DFT results

At the HSE06 level, a Mg substitutional on Ti in B11 TiAu (substituted fraction x = 1/16) shows an average DOS within approximately ±0.4 eV of the Fermi level of 0.443 states/eV per atom.

At the LDA level, an Au substitutional on Ni (6-fold site) in PuNi₅ (space group #191) (substituted fraction x = 1/30) shows an average DOS within approximately ±0.4 eV of the Fermi level of 1.938 states/eV per atom, an electron spin polarization in an energy window around EF of 68.69 %, a total spin magnetic moment of the cell of 19.36 μB and a maximum local spin moment of 4.308 μB.

At the HSE06 level, a neutral Cu vacancy in Au₂Cu₂Sn (space group #127) (supercell size: 30 atoms) shows an average DOS within approximately ±0.4 eV of the Fermi level of 0.233 states/eV per atom.

At the vdW-DF3-opt1 level, a La substitutional on Sr in SrPdSb (space group #109) (substituted fraction x = 1/10) shows an average DOS within approximately ±0.4 eV of the Fermi level of 0.447 states/eV per atom.

According to PBEsol, a neutral Bi vacancy in YIrBi (space group #157) (supercell size: 27 atoms) has an average DOS within approximately ±0.4 eV of the Fermi level of 0.477 states/eV per atom.

According to r²SCAN+SOC, a neutral Cu vacancy (site 4 of 4) in HfZrCu6 (space group Pmm2) (32-atom cell) has an average DOS within approximately ±0.4 eV of the Fermi level of 0.488 states/eV per atom.

At the vdW-DF-cx level, a neutral Ti-on-Cu antisite (9-fold site) in Ti3Cu4Si2 (space group P-62m) (27-atom cell) shows an average DOS within approximately ±0.4 eV of the Fermi level of 0.664 states/eV per atom.

According to mTASK, a neutral Ti-on-In antisite in Hf2TiInC (space group P4/mmm) (30-atom cell) has an average DOS within approximately ±0.4 eV of the Fermi level of 0.566 states/eV per atom.

At the MGGAC level, a neutral Ga vacancy in MgPd₄Zn₂Ga (space group #123) (supercell size: 32 atoms) shows an average DOS within approximately ±0.4 eV of the Fermi level of 0.257 states/eV per atom.

At the HISS level, HfRhPdSn (space group #216) shows an average DOS within approximately ±0.4 eV of the Fermi level of 0.404 states/eV per atom.

According to HSE06, neutral antisite Sn on the Sc sublattice in ScNiSn (space group #189) (supercell size: 27 atoms) has an average DOS within approximately ±0.4 eV of the Fermi level of 0.270 states/eV per atom.

At the BEEF-vdW level, neutral antisite Ta on the Nb sublattice in TiTaNb (space group #156) (supercell size: 27 atoms) shows an average DOS within approximately ±0.4 eV of the Fermi level of 1.478 states/eV per atom.

According to HISS, a neutral Zr vacancy (site 1 of 2) in Zr3TiN4 (space group I4/mmm) (32-atom cell) has an average DOS within approximately ±0.4 eV of the Fermi level of 0.263 states/eV per atom.

At the LDA level, Br substituting for S in YPd3S4 (space group Pm-3n) (1 in 16) shows an average DOS within approximately ±0.4 eV of the Fermi level of 0.304 states/eV per atom.

At the LAK level, a neutral Rh vacancy in Ca2RhZn3 (space group R-3m) (24-atom cell) shows an average DOS within approximately ±0.4 eV of the Fermi level of 0.514 states/eV per atom.

According to v2-sregTM, Ta2NbCN2 (space group Cm) has an average DOS within approximately ±0.4 eV of the Fermi level of 0.423 states/eV per atom.

At the AM05 level, a Li substitutional on Mg in Mg₄Co (space group #87) (substituted fraction x = 1/20) shows an average DOS within approximately ±0.4 eV of the Fermi level of 0.644 states/eV per atom.

According to r2SCAN, a neutral In interstitial in Au4In2Sb (space group P21/m) (28-atom cell) has an average DOS within approximately ±0.4 eV of the Fermi level of 0.369 states/eV per atom.

According to r2SCAN, Hf₄TiC₂N₃ (space group #71) has an average DOS within approximately ±0.4 eV of the Fermi level of 0.307 states/eV per atom.

At the r2SCAN level, Nb₃Co₈Pt (space group #156) (remark: not the ground state) shows an average DOS within approximately ±0.4 eV of the Fermi level of 1.079 states/eV per atom, an electron spin polarization in an energy window around EF of -29.67 % and a maximum local spin moment of 1.829 μB.

At the PBEsol level, a Li substitutional on Ag in Zr₂AgSe₄ (space group #141) (substituted fraction x = 1/4) shows an average DOS within approximately ±0.4 eV of the Fermi level of 0.430 states/eV per atom.

At the r2SCAN level, MgZn₅Sc₃As₆ (space group #146) shows an average DOS within approximately ±0.4 eV of the Fermi level of 0.435 states/eV per atom and a formation energy referenced to the P3̄m1 phases of Mg₂ScAs₂ and Zn₂ScAs₂ of 0.320 meV/atom.

According to r2SCAN, neutral antisite Ni on the Co sublattice (next to 5 Co, 3 Ge, 3 Ni and 2 Si) in Co₃NiSiGe (space group #31) (supercell size: 24 atoms) has an average DOS within approximately ±0.4 eV of the Fermi level of 0.536 states/eV per atom, an electron spin polarization in an energy window around EF of -29.25 %, a total spin magnetic moment of the cell of 10.45 μB and a maximum local spin moment of 1.208 μB.

According to r2SCAN, a neutral Te vacancy in Ca₃NTe (space group #221) (supercell size: 40 atoms) has an average DOS within approximately ±0.4 eV of the Fermi level of 0.379 states/eV per atom.

At the PBEsol level, Ni₅GaSe₈ (space group #119) shows an average DOS within approximately ±0.4 eV of the Fermi level of 0.612 states/eV per atom.

At the r²SCAN+SOC level, a neutral Rh vacancy (site 3 of 3) in WIrRh₂ (space group #38) (supercell size: 32 atoms) shows an average DOS within approximately ±0.4 eV of the Fermi level of 0.612 states/eV per atom.

According to PBEsol, Ga substituting for Mo in A15 Mo3Si (space group Pm-3n) (1 in 24) has an average DOS within approximately ±0.4 eV of the Fermi level of 0.503 states/eV per atom.

According to LDA, a neutral Si-on-Ru antisite in MgRuSi4 (space group Fmmm) (24-atom cell) has an average DOS within approximately ±0.4 eV of the Fermi level of 0.360 states/eV per atom.

According to r2SCAN, a neutral Si vacancy in Ti₂Mn₃Si (space group #194) (supercell size: 36 atoms) has an average DOS within approximately ±0.4 eV of the Fermi level of 0.929 states/eV per atom.

At the r2SCAN level, Li substituting for Zn in Sc2ZnAl3 (space group Pmm2) (12.5% Li) shows an average DOS within approximately ±0.4 eV of the Fermi level of 0.465 states/eV per atom.

According to BLYP, a Sn substitutional on Ga in Y₂Zn₄GaAl₃ (space group #115) (substituted fraction x = 1/4) has an average DOS within approximately ±0.4 eV of the Fermi level of 0.241 states/eV per atom.

According to r2SCAN, a Sb substitutional on Se (site 5 of 5) in Hf₃TiSe₅Te₃ (space group #156) (x_Sb = 20%) has an average DOS within approximately ±0.4 eV of the Fermi level of 0.291 states/eV per atom.